1. BeTe4Zn3 in Pmn21, orthorhombic: r2SCAN+rVV10 E_f -0.5 eV atom⁻¹
2. LaPt in Pnma, orthorhombic: DFT-r2SCAN E_f -1.3 eV atom⁻¹ [observed: LaPt (Cmcm): formation enthalpy -199 kJ/mol, or -1.03 eV/atom (298 K, high temperature calorimetry)]